## a-SiO2 (4.1 OH/nm²), etch step (*O)SiF3 + HF(g) + MeOH(g) → *OH + CH3OH(g) + SiF4(g) (HF breaking the last Si-O back bond, with MeOH as the proton's relay; once the site has reacted with 2 HF), Si site, reactant r(Si-F) = 1.56, 1.57, 1.57 Å and r(Si-O) = 1.60 Å, rupture of the 1.60 Å bond, A_cell = 1.45 nm²
HSE06-D3(BJ)//r2SCAN+rVV10 with a ωB97M-V cluster correction results
remark: not checked against measurements; one patch of a glass that a learned potential made; one site of one small amorphous model; the surface is metastable, as it has a lower form
co-adsorption energy of both molecules before reaction (negative if bound): -1.22 eV
reaction energy (from the separated reactants to the separated products): 0.12 eV
reaction energy (from the separated reactants to the adsorbed products, before desorption): -0.90 eV

## β-Si3N4(0001) (NH2: 6.0 nm⁻², NH: 6.0 nm⁻²), etch step (*N)2(*NH)HfF + HF(g) + H2O(g) → (*N)2HfF2···*NH2 + H2O(g) (HF adding across the Hf-N back bond (to *NH), with H2O as the proton's relay; Hf in place of the reacting Si atom; the site also has a dative bond to *NH), A_cell = 1.50 nm²
RPBE//r2SCAN+rVV10 results
remark: not checked against measurements
co-adsorption energy of both molecules before reaction (negative if bound): -0.51 eV